HSE06@PBE gives a two-dimensional structure of Sn₂SeS₃ (+3% equibiaxial in-plane strain) a calculated minimum direct band gap of 2.042 eV. DFT-PBEsol gives Fe₃MnPtNi in P4mm (-2.25% isotropic strain within the (001) plane) (remark: doubtful) a magnetic moment per atom of 0.98 Bohr magnetons per atom. DFT-PBEsol gives Rb₃Sb₂Cl₉ in P321 a calculated density of 3.040 g/cc, a mean nearest-neighbour (NN) spacing of 2.757 Å, an a of 7.527 Å, a lattice parameter c of 9.117 Å and a ⟨d⟩ from the Rb site to its 12 NNs of 3.760 Å. MACE-MPA-0 (machine-learned potential) gives Ca₈ZnSnO₁₀ in R3̄m an elastic modulus C44 of 49.95 GPa. DFT-PBEsol gives a two-dimensional structure of MgCdCl₄ (remark: without LO-TO splitting) a highest Γ-point phonon frequency of 330 cm-1. revPBE gives a two-dimensional structure of WNbS₄ a WF of 5.81 eV. DFT-HSE06 predicts that YSc2N3 in Cmcm (-2.25% uniaxial strain along [010]) has a calculated minimum direct band gap of 1.539 eV. DFT-PBEsol gives NaAgO₂ in C2/m (remark: without LO-TO splitting) a highest Γ-point phonon frequency of 579 cm-1. PET-OMAD-S (machine-learned potential) predicts that TiPd2Zn in P4/mmm (+1% biaxial strain in the (001) plane) has a V/N of 14.7 Å3/atom. DFT-r2SCAN gives Rb2PtS2 in Immm (-3.6% uniaxial strain along [100]) a directionally averaged hole effective mass (harmonic mean) of 1.476 m0. MS2 gives PbAl2HfO6 in P4/mmm (remark: doubtful: it includes the strain energy of another functional's geometry) a heat of formation of -2.51 eV atom⁻¹. GFN1-xTB (tight binding) gives TiMo₃S₈ in P6̄m2 (-1% isotropic strain within the (0001) plane) (remark: doubtful: it relaxed to a cell whose proportions differ from the given one's by over 8%) a V/N of 17.5 Å3/atom.